Calculated properties

Calculations on NbVB4 (space group Immm, no. 71) with WC (remark: doubtful: it includes the strain energy of another functional's geometry) yield a formation energy referenced to the P6/mmm phases of NbB2 and VB2 of 27.64 meV/atom.